## 4H-SiC substrate with its polar faces covered by nitrided SiO₂, O atom (bonded to 1 H at 1.03 Å and 1 Si at 1.58 Å with an angle of 126°; bonded to the added H; 1.5 Å into the amorphous SiO2 from the interface at the C face (000-1) of 4H-SiC) at interstitial H (charge -1; 0.7 Å into the amorphous SiO2 from the interface at the C face (000-1) of 4H-SiC) in a stack
HSE06 ΔSCF results
remark: atoms' shifts narrowly missed their lab check; one small model of the interface; the H stays a proton, with its electrons on the stack's own atoms
O 1s binding energy shift relative to the average inside the defect-free amorphous SiO₂: -2.03 eV

## InGaZnO₄ in the amorphous phase, O atom (neighbours Ga at 1.82 Å (which has 4 O), In at 2.10 Å (4 O), In at 2.11 Å (6 O)), undefected host, quenched structure no. 7
LAK ΔSCF on r2SCAN geometries results
remark: not checked against measurements; a learned potential made the glass
O 1s core-level binding energy shift relative to the O average in the defect-free film: -0.27 eV

## Si(001) with an overlayer of Si₂N₂O, O atom (bonded to 2 Si at 1.63 to 1.65 Å with an angle of 110°; 3.6 Å into the amorphous Si2N2O from the interface) in a stack
r2SCAN ΔSCF on HSE06 geometries results
remark: atoms' shifts narrowly missed their lab check; one small model of the interface
oxygen 1s binding energy minus its average over the interior of the amorphous Si₂N₂O layer: -0.12 eV

## HfO2/SiO2 on Si(001) (model 2), O atom (bonded to 2 Si at 1.60 to 1.68 Å with an angle of 146°; 3.0 Å from the defect's centre; 1.0 Å into the amorphous SiO2 from the Si/SiO2 interface at the channel's upper face) at a Si dangling bond (backed by three Si) (charge -1; 0.4 Å into the Si from the Si/SiO2 interface at the channel's upper face) in a stack
HSE06 ΔSCF results
remark: atoms' shifts narrowly missed their lab check; one small model of the interface
O 1s core-level shift relative to the same atom in the defect-free structure: -0.55 eV

## a-Al₂O₃/a-In₃GaZn₂O₈ stack, O atom (bonded to 1 Ga at 1.81 Å, 1 Zn at 1.87 Å and 1 In at 2.15 Å; 4.9 Å from the defect's centre; 1.8 Å into the amorphous In3GaZn2O8 from the interface) at an O vacancy (charge 0; 0.1 Å into the amorphous In3GaZn2O8 from the interface) in a stack
r2SCAN ΔSCF on HSE06 geometries results
remark: atoms' shifts narrowly missed their lab check; one small model of the interface; not converged with the cell's size
O 1s core-level shift relative to the same atom in the defect-free structure: -0.26 eV

## amorphous In-Ga oxide (In:Ga = 3:1), O atom (neighbours In at 2.11 Å (which has 6 O), In at 2.12 Å (5 O), In at 2.25 Å (5 O), In at 2.26 Å (6 O)), defect-free, quenched sample 1
HSE06 ΔSCF on r2SCAN geometries results
remark: not checked against measurements; a learned potential made the glass
O 1s core-level binding energy shift relative to the O average in the defect-free film: 0.20 eV

## O-precovered Ru(0001) (0.25 ML, hcp sites, 2×2), O atom (in ClMoO2; bonded to Mo, and to Ru of the surface) of the adsorbed product of the step MoO2Cl2 → MoO2Cl* + Cl*, 0.99 nm⁻² coverage
r2SCAN ΔSCF on r2SCAN+rVV10 geometries results
remark: not checked against measurements; the product may have lower forms
ΔBE(O 1s) vs. O bonded to Mo in MoO₂Cl₂(g) (adsorbate-free surface work function Φ added): -3.05 eV
initial-state contribution to the O 1s core-level shift relative to O bonded to Mo in gas-phase MoO₂Cl₂, with the work function of the adsorbate-free surface added: -0.12 eV
final-state contribution to the O 1s core-level shift relative to O bonded to Mo in gas-phase MoO₂Cl₂, with the work function of the adsorbate-free surface added: -2.93 eV

## a-HfO₂/a-In₃GaZn₂O₈ stack, O atom (bonded to 2 Zn at 1.95 to 2.04 Å and 2 In at 2.11 to 2.18 Å; 3.5 Å into the amorphous In3GaZn2O8 from the interface) in a stack
HSE06 ΔSCF results
remark: atoms' shifts narrowly missed their lab check; one small model of the interface
oxygen 1s binding energy minus its average over the interior of the amorphous In₃GaZn₂O₈ layer: 0.07 eV

## amorphous oxide of In and Zn in the atomic ratio 1:2, O atom (neighbours Zn at 1.96 Å (which has 4 O), In at 2.07 Å (4 O), In at 2.12 Å (6 O), Zn at 2.49 Å (4 O); 2.58 Å from the defect) at interstitial H (charge -1; as H on metal; nearest metals Zn at 1.7 Å, Zn at 1.8 Å, In at 2.1 Å, Zn at 3.1 Å and Zn at 3.7 Å)
LAK ΔSCF on r2SCAN geometries results
remark: not checked against measurements; a learned potential made the glass; usually not the lowest form at this charge; without the cell's charged background, about 0.2 eV higher per unit of positive charge
O 1s core-level binding energy shift relative to the O average in the defect-free film: -0.14 eV

## Ir(111) (clean surface), O atom (in MoO2; bonded to Mo, and to Ir of the surface) of the adsorbed product of the step MoO2Cl* → MoO2* + Cl* (earlier: MoO2Cl2 dissociates at its bond to Cl), 0.98 nm⁻² coverage
RPBE ΔSCF on r2SCAN+rVV10 geometries results
remark: not checked against measurements; the product may have lower forms
ΔBE(O 1s) vs. O bonded to Mo in MoO₂Cl₂(g) (adsorbate-free surface work function Φ added): -3.32 eV

## amorphous HfO2 on amorphous Al2O3, O atom (bonded to 1 Al at 1.84 Å and 3 Hf at 2.07 to 2.46 Å; 0.5 Å into the amorphous HfO2 from the interface) in a stack
r2SCAN ΔSCF on HSE06 geometries results
remark: atoms' shifts narrowly missed their lab check; one small model of the interface
oxygen 1s binding energy minus its average over the interior of the amorphous HfO₂ layer: 0.58 eV

## Al₂O₃/InP(001) stack (In-terminated substrate), O atom (bonded to 2 Al at 1.81 to 1.85 Å and 1 In at 2.14 Å; 0.7 Å into the amorphous Al2O3 from the interface) in a stack
PBEsol ΔSCF on HSE06 geometries results
remark: atoms' shifts narrowly missed their lab check; one small model of the interface
oxygen 1s binding energy minus its average over the interior of the amorphous Al₂O₃ layer: -0.42 eV
initial-state O 1s core-level shift with respect to the average line position inside the a-Al₂O₃: 0.36 eV
core-hole screening contribution to the O 1s shift with respect to the average line in the interior of the amorphous Al₂O₃: -0.78 eV

## hexagonal La₂O₃ (No. 164), Zn atom occupying a La lattice site, charge -1, atom: O with 5 La at 2.42 to 2.81 Å, 3.5 Å from the defect
HSE06 ΔSCF on r2SCAN geometries results
remark: such values missed their lab check
oxygen 1s core-electron binding energy minus its value at the same site in the defect-free lattice: -0.36 eV
O 1s core-level binding energy shift relative to the average over O sites in the perfect crystal: -0.62 eV

## diamond cubic Si (No. 227), complex of N at an interstitial site and O at an interstitial site, charge -1, atom: O with 2 Si at 1.64 to 1.65 Å, part of the defect
PBEsol ΔSCF on r2SCAN geometries results
remark: such values missed their lab check; one k-point can split like atoms by about 0.3 eV
O 1s core-level binding energy shift relative to interstitial O in charge state 0: 0.04 eV

## amorphous 1:2:1 indium-gallium-zinc oxide, O atom (neighbours Ga at 1.80 Å (which has 4 O), In at 2.14 Å (6 O), In at 2.15 Å (5 O)), undefected host, quenched structure no. 1
r2SCAN ΔSCF results
remark: not checked against measurements; a learned potential made the glass
O 1s core-level binding energy shift relative to the O average in the defect-free film: -0.38 eV

## amorphous 1:1:4 indium-gallium-zinc oxide, O atom (neighbours Ga at 1.86 Å (which has 4 O), Zn at 1.97 Å (4 O), In at 2.06 Å (5 O)), undefected host, quenched structure no. 1
HSE06 ΔSCF on r2SCAN geometries results
remark: not checked against measurements; a learned potential made the glass
O 1s core-level binding energy shift relative to the O average in the defect-free film: 0.05 eV